First-principles data

| Compound | Symmetry | Method | Cell volume per atom [A^3/atom] |
|---|---|---|---|
| rhombohedral BiGaSe<sub>2</sub> | No. 166 | r2SCAN+D4 | 25.8 |
| Rh2VGe | I4/mmm | DFT (r2SCAN) | 13.6 |
| Ru2Cu4Si | Ama2 | DFT (r2SCAN) | 12.1 |
| monoclinic H<sub>2</sub>MnN<sub>6</sub>V<sub>11</sub> | No. 6 | DFT (r2SCAN) | 9.4 |
| trigonal CuGaP | No. 164 | r2SCAN+rVV10 | 16.7 |
| Ca4Mg3H14 | P-62m | DFT (r2SCAN) | 10.9 |
| monoclinic Bi<sub>5</sub>Ga<sub>2</sub>Ge<sub>3</sub> | No. 6 | r2SCAN+rVV10 | 28.8 |
| trigonal MnO<sub>5</sub>PbZr | No. 143 | r2SCAN+U+rVV10 | 12.7 |
| monoclinic O<sub>7</sub>V<sub>2</sub>W | No. 4 | r2SCAN+U+rVV10 | 10.8 |
| tetragonal AlBiO<sub>4</sub> | No. 109 | r2SCAN+rVV10 | 11.2 |
| monoclinic FeGa<sub>2</sub>O<sub>6</sub>Ti<sub>6</sub> | No. 12 | DFT (r2SCAN) | 11.8 |
| rhombohedral Ag<sub>3</sub>Sb<sub>3</sub>Sc<sub>2</sub> | No. 161 | r2SCAN+rVV10 | 23.5 |